aqueous cleavage of the Si-O bond of Si-OH at a corner of the cube Si8O12, whose other corners bear H (a cluster model of SiO2) by HF with H3O⁺, 3 further explicit waters, etchant at 1 mol/L, its parts already together, associative path by ωB97M-V/C-PCM//B3LYP-D4 (remark: this method missed its lab check) => ΔG‡ at 25 °C (maximum rise in G from the reactants or any prior minimum) 83.8 kJ mol⁻¹, log10 of the Eyring rate constant per bond (s⁻¹) at 25 °C and 1 M preassociated etchant -1.9
aqueous cleavage of the Si-Si bond of SiF-Si under the dimer of a nine-atom cage cut from Si(100) and capped with H (a cluster model of silicon) by F⁻, 3 further explicit waters, etchant at 1 mol/L, associative path by ωB97M-V/C-PCM//B3LYP-D4 (remark: this method missed its lab check; rough, as its top isn't a saddle) => ΔG‡ at 25 °C (maximum rise in G from the reactants or any prior minimum) 57.8 kJ mol⁻¹, log10 of the per-bond transition state theory rate in s⁻¹ at 25 °C in 1 M etchant 2.7
acid hydrolysis of the W–O bond in the WO3 cluster model WO2(OH)-OWO2OH by aqueous H3O⁺, 3 further explicit waters, etchant at 1 mol/L, hydrolysis by ωB97M-V/SMD//B3LYP-D4 (remark: this method missed its lab check; probably too high, as the hydronium must stay beside the bond; the metal has fewer neighbors than in many solids, so may react far more easily than its film; the metal may hold too few waters; ωB97M-V's barriers on metals are below measured ones; forms with a further bridge, which can be much lower, were left out) => ΔG‡ at 25 °C (maximum rise in G from the reactants or any prior minimum) 47.6 kJ mol⁻¹, log10 of the per-bond transition state theory rate in s⁻¹ at 25 °C in 1 M etchant 4.4
silicon nitride wet-etch step in which water, aided by HF, cleaves the Si-N bond of the model cluster Si(OH)3-NH2 in aqueous solution, 3 further explicit waters, etchant at 1 mol/L, associative path by LC-ωPBE-D3(BJ)/SMD//B3LYP-D4 (remark: this method missed its lab check; another path, with a much lower barrier, may be taken instead; ωB97M-V's Si-N barriers are far below those from measured etch rates) => ΔG‡ at 25 °C (maximum rise in G from the reactants or any prior minimum) 16.9 kJ mol⁻¹, log10 of the per-bond transition state theory rate in s⁻¹ at 25 °C in 1 M etchant 9.8
acid hydrolysis of the In–O bond in the In2O3 cluster model In(OH)2(H2O)-OIn(OH)2(H2O) by aqueous H3O⁺, 3 further explicit waters, etchant at 1 mol/L, hydrolysis by PBE0-D3(BJ)/SMD//B3LYP-D4 (remark: this method missed its lab check; the metal has fewer neighbors than in many solids, so may react far more easily than its film; the metal may hold too few waters; ωB97M-V's barriers on metals are below measured ones; forms with a further bridge, which can be much lower, were left out) => ΔG‡ at 25 °C (maximum rise in G from the reactants or any prior minimum) 44.6 kJ mol⁻¹, log10 of the per-bond transition state theory rate in s⁻¹ at 25 °C in 1 M etchant 5.0
cleavage of the Ge–Si bond by aqueous OH⁻ in the GeH(OH)2-SiH3 cluster model of SiGe, 3 further explicit waters, etchant at 1 mol/L, associative path by r²SCAN-D4/SMD//B3LYP-D4 (remark: this method missed its lab check; ωB97M-V's barriers for Ge and SiGe are far above those from measured etch rates) => ΔG‡ at 25 °C (maximum rise in G from the reactants or any prior minimum) 78.9 kJ mol⁻¹, log10 of the per-bond transition state theory rate in s⁻¹ at 25 °C in 1 M etchant -1.0
Si nitride Si-N scission by HF (Si(NH2)2(OH)-NH2 cluster, aqueous phase), 3 further explicit waters, etchant at 1 mol/L, an alternative to the lowest path found, associative path by DLPNO-CCSD(T)/CBS//B3LYP-D4 plus ωB97M-V/SMD solvation (remark: this method missed its lab check; ωB97M-V's Si-N barriers are far below those from measured etch rates) => ΔG‡ at 25 °C (maximum rise in G from the reactants or any prior minimum) 20.7 kJ mol⁻¹
aqueous reaction Si(NH2)3-NH2 + H3PO4 + H3O⁺ (Si–N cleavage, silicon nitride cluster model), 3 further explicit waters, etchant at 1 mol/L, its parts already together, associative path by r²SCAN-D4/SMD//B3LYP-D4 (remark: this method missed its lab check; probably overstates the barrier, as another protonated group would leave first; ωB97M-V's Si-N barriers are far below those from measured etch rates) => largest free energy barrier at 25 °C measured from the reactants or any preceding on- or off-pathway minimum 86.9 kJ mol⁻¹, log10 of the Eyring rate constant per bond (s⁻¹) at 25 °C and 1 M preassociated etchant -2.4
the aqueous cleavage of the Ge-Si bond of GeH(SiH3)(OH)-SiH3 (a cluster model of SiGe) by water, 3 further explicit waters, in pure water, a second alternative to the lowest path found, direct path with no adduct by ωB97M-V/SMD//B3LYP-D4 (remark: this method missed its lab check; ωB97M-V's barriers for Ge and SiGe are far above those from measured etch rates) => ΔG‡ at 25 °C (maximum rise in G from the reactants or any prior minimum) 169.0 kJ mol⁻¹
the aqueous cleavage of the Si-O bond of SiF3-OPO(OH)2 (a cluster model of phosphosilicate glass) by HF2⁻, 3 further explicit waters, etchant at 1 mol/L, an alternative to the lowest path found, associative path by ωB97M-V/C-PCM//B3LYP-D4 (remark: this method missed its lab check) => ΔG‡ at 25 °C (maximum rise in G from the reactants or any prior minimum) 34.7 kJ mol⁻¹
the aqueous cleavage of the Si-O bond of Si(SiH3)3-OH (a cluster model of silicon) by H3PO4, 3 further explicit waters, etchant at 1 mol/L, direct path with no adduct by r²SCAN-D4/SMD//B3LYP-D4 (remark: this method missed its lab check) => ΔG‡ at 25 °C (maximum rise in G from the reactants or any prior minimum) 60.3 kJ mol⁻¹, log10 of the per-bond transition state theory rate in s⁻¹ at 25 °C in 1 M etchant 2.2
aqueous reaction Si(NHSiH3)(NH2)2-NH2 + OH⁻ (Si–N scission, SiN_x cluster model), 3 further explicit waters, etchant at 1 mol/L, associative path by DLPNO-CCSD(T)/CBS//B3LYP-D4 plus ωB97M-V/SMD solvation (remark: this method missed its lab check; ωB97M-V's Si-N barriers are far below those from measured etch rates) => ΔG‡ at 25 °C (maximum rise in G from the reactants or any prior minimum) 66.7 kJ mol⁻¹, log10 of the per-bond transition state theory rate in s⁻¹ at 25 °C in 1 M etchant 1.1